Simulation summary

HfMgN2 (space group R-3m, rhombohedral) by GGA-PBEsol -> second-order elastic constant C33 371.9 GPa, second-order elastic constant C44 106.3 GPa, ν_VRH 0.209, longitudinal sound velocity v_l (polycrystalline) 6.677 km/s, polycrystalline transverse sound velocity 4.049 km/s, Debye temperature from elastic wave velocities 598.2 K
LiNbO3-type zinc metagermanate, -1% uniaxial strain parallel to [11-20] by PET-OMAD-S (machine-learned potential) -> cell volume per atom 9.5 Å^3/atom
Sc2Pd2ZnAu (space group Amm2) by HSE -> formation energy -0.91 eV/atom
CdMg4O6Zn (space group P-3m1, trigonal), -2.4% uniaxial strain parallel to [0001] by GGA-PBEsol (remark: doubtful: the k-mesh, or the interpolation on it, may be too coarse) -> lattice thermal conductivity parallel to c (300 K) 6.750 W/m·K